Simulation summary

1. diamond cubic silicon in Fd-3m, no. 227, Si_i–Bi_Si center, N↑ − N↓ equivalent to 1 μB at q = +2 and 0 μB at q = +1, higher-lying local minimum at q = +2: hybrid DFT (HSE06) (remark: one charge is never the lowest (negative U); the pair isn't bound at some charges) mass-weighted displacement ΔQ between charge states +2 and +1 4.73 amu^½ Å, largest atomic displacement between the +2 and +1 charge states 0.74 angstrom
2. indium gallium oxide (amorphous, 2 In per 1 Ga), O atom (bonded to 1 In and 2 Ga; 3.12 Å from the defect) at an O vacancy (charge 0; the missing O was bonded to 4 In; nearest metals In at 1.8 Å, In at 2.1 Å, In at 2.3 Å, In at 2.7 Å and Ga at 3.7 Å): LAK on r2SCAN geometries (remark: such values missed their lab check; a learned potential made the glass) ¹⁷O QCC (C_Q) 5.37 MHz
3. gallium zinc oxide (amorphous, 5 Ga per 1 Zn), O atom (neighbours Ga at 1.81 Å (which has 4 O), Ga at 1.88 Å (4 O), Ga at 1.88 Å (5 O)), pristine, quenched model 5, 1 eV broadening, energies calibrated against the measured ZnO peak: r2SCAN with a full core hole (remark: such values missed their lab check; a learned potential made the glass) O K-edge absorption onset at a cross section of 0.25 Mb 533.16 eV, O K-edge XAS intensity-weighted average energy (IWAE, 528–548 eV) 539.13 eV, O K-edge NEXAFS peak energy (sole peak) 536.2 eV
4. reaction Ni(EtCp)2* → Ni(EtCp)* + (EtCp)* on Al/Ni-terminated NiAl(110) precovered with 21.9 Ni per nm², lateral cell area: 1.64 nm²: optB88-vdW//rev-vdW-DF2 (remark: the same calculation in rev-vdW-DF2 missed its lab check on clean surfaces' barriers; the program warned about an electronic state; the path may rise further; only an estimate, as no saddle converged) barrier height from the adsorbed reactant to the transition state 1.00 eV, transition-state energy referenced to the vapour-phase reactant -1.42 eV
5. cubic indium oxide, point defect Ag_In, charge -1, spin 1/2, on the In site with 6 O at a mean 2.19 Å, about C2 symmetry, nucleus: In with 6 O at 2.14 to 2.24 Å, 3.77 Å from the atom with the most spin, mean of 2 alike: DD-PBE0 on HSE06 geometries net spin within the atom's Voronoi cell 0.001 electrons
6. thermal ALD of CuAl on Al/Cu-terminated η2-CuAl(001) (axes b < c < a) from [CuCl]3, then AlH3(N(CH3)3), doses: 10 Pa for 2 s then 100 Pa for 10 s, with 5 s purges: a mean-field microkinetic model on optB88-vdW//rev-vdW-DF2 (worse than guessing on published processes) (remark: this model missed its lab check; growth may be false or begin too cold, as the functionals may put it too far downhill; growth from the precursor alone may be false; saturation is unsure, as dense layers rebuild the surface; unlimited, CVD-like growth from an endless supply of gas, off the film's composition; the amount may depend on the film's assumed reach; the co-reactant alone keeps depositing its own metal) net growth per cycle of aluminum at a deposition temperature of 200 °C 64000 atoms/nm², net growth per cycle of copper at a deposition temperature of 200 °C 86 atoms/nm², net growth per cycle of aluminum at a deposition temperature of 300 °C 6e+06 atoms/nm², net growth per cycle of copper at a deposition temperature of 300 °C 86 atoms/nm², net growth per cycle of aluminum at a deposition temperature of 400 °C 1.1e+07 atoms/nm², net growth per cycle of copper at a deposition temperature of 400 °C 86 atoms/nm²
7. gallium zinc oxide (amorphous, 1 Ga per 5 Zn), O atom (neighbours Ga at 1.85 Å (which has 4 O), Zn at 1.93 Å (4 O), Zn at 1.96 Å (4 O); 3.1 Å from the defect) at an O vacancy (charge 0; the missing O was bonded to 4 Zn; nearest metals Zn at 1.6 Å, Zn at 1.7 Å, Zn at 1.9 Å, Zn at 2.4 Å and Zn at 3.1 Å): DFT (r2SCAN) (remark: such values missed their lab check; a learned potential made the glass) ¹⁷O QCC (C_Q) 5.04 MHz, quadrupolar asymmetry 0.11
8. germanium dangling bond back-bonded to three germanium atoms near the interface of HfO2 with Ge(001), 0.7 Å into the Ge from interface 2, the lower (001) face of Ge against HfO2, total charge 0, reaction: Ge-H + HF → Ge-F + H2: RPBE (remark: one path at one site in one model; an end point may not be fully relaxed; the path dips below its start; not checked against measurements) energy of reaction (final minus initial state) 0.25 eV